Computed values

Calculations on SnBi$_2$MgO$_6$ in No. 146 with MACE-MPA-0 (machine-learned potential) yield a bulk modulus of 86 GPa.
Calculations on CuPt-ordered GaInAs$_2$ in No. 160 with r²SCAN yield a bulk modulus of 62 GPa.
With GGA-PBE, we obtain for Mo (molybdenum) in No. 229 a bulk modulus of 261 GPa. Experiment gives it a bulk modulus of 272.5 GPa (bcc).
With MACE-MPA-0+D3(BJ) (machine-learned potential), we obtain for Y$_4$As$_2$O$_3$ in No. 187 a bulk modulus of 103 GPa.
Calculations on MgZnSe2 in R3m with DFT-LDA yield a bulk modulus of 60 GPa.
With EAM (force field), we obtain for NiCo$_2$Fe in No. 139 a bulk modulus of 162 GPa.
With r²SCAN, we obtain for Nb4C3N in Pm-3m a bulk modulus of 315 GPa.
Calculations on Fe4Co3Ni in Cmmm with MEAM (force field) yield a bulk modulus of 207 GPa.
Calculations on PdTiZr$_2$Si$_4$ in No. 6 with PET-MAD-S 1.6 (machine-learned potential) yield a bulk modulus of 105 GPa.
Calculations on SnIn$_2$CdO$_6$ in No. 164 with MACE-MPA-0+D3(BJ) (machine-learned potential) yield a bulk modulus of 147 GPa.
With MACE-MPA-0 (machine-learned potential), we obtain for Mg$_8$S$_4$Se$_3$Te in No. 156 a bulk modulus of 49 GPa.
With GGA-PBEsol, we obtain for Ga$_3$PSb$_2$ in No. 119 a bulk modulus of 60 GPa.
Calculations on CuLiS in No. 216 with PBEsol+D3(BJ) yield a bulk modulus of 84 GPa.
Calculations on Cu3Au-type Pt$_3$Mn with MACE-MPA-0 (machine-learned potential) yield a bulk modulus of 241 GPa.
With PET-OMat-S (machine-learned potential), we obtain for NaLaBiI in P4/mmm a bulk modulus of 31 GPa.
With PET-OMat-S (machine-learned potential), we obtain for TiNi$_6$Ir$_2$Si$_3$ in No. 6 a bulk modulus of 208 GPa.